Simulation summary

## roterbärite (CuPdBiSe₃), (010) facet, 7.9-Å-thick slab
r2SCAN+D3(BJ)-ATM+SOC results
remark: doubtful: it includes the strain energy of another functional's geometry
γ_surf: 0.69 J m-2

## monoclinic YAgS₂(100) [P2/m, monoclinic], 6.5-Å-thick slab
r2SCAN results
γ_surf: 0.41 J m-2

## orthorhombic BaLaNO(100) [Pca2₁, orthorhombic], 11.1-Å-thick slab
HSE06 results
γ_surf: 0.62 J m-2

## hexagonal Zr₃Ir₂PdAl₃(101̄0) [P6̄2m, hexagonal], 12.3-Å-thick slab
PBEsol results
γ_surf: 2.33 J m-2

## CuPd6AuSn4 [P-3m1], (10-10) surface, 11.7 Å film
MACE-MPA-0 (machine-learned potential) results
γ_surf: 0.82 J m-2

## BaSrAl2 [Cmcm], (110) surface, 8.8 Å film
HSE06 results
remark: doubtful: it includes the strain energy of another functional's geometry
γ_surf: 0.66 J m-2

## orthorhombic HfZr₃N₂(010) [Amm2, orthorhombic], 7.6-Å-thick slab
MACE-MPA-0 (machine-learned potential) results
γ_surf: 1.93 J m-2

## monoclinic TaW₅(100) [C2/m, monoclinic], 4.8-Å-thick slab
HSE06 results
remark: doubtful: it includes the strain energy of another functional's geometry
γ_surf: 4.81 J m-2

## orthorhombic K₂LiGaAs₂(110) [Cmce, orthorhombic], 14.4-Å-thick slab
HSE06 results
γ_surf: 0.42 J m-2

## rhombohedral Mo₂C(112̄0) [R3̄m, rhombohedral], 8.9-Å-thick slab
HISS results
remark: doubtful: it includes the strain energy of another functional's geometry
γ_surf: 3.62 J m-2

## tetragonal LaInO(100) [P4/nmm, tetragonal], 8.1-Å-thick slab
HISS+SOC results
remark: doubtful: it includes the strain energy of another functional's geometry
γ_surf: 0.71 J m-2

## monoclinic Ni₇Al₃(010) [C2/m, monoclinic], 7.3-Å-thick slab
MEAM (force field) results
γ_surf: 1.85 J m-2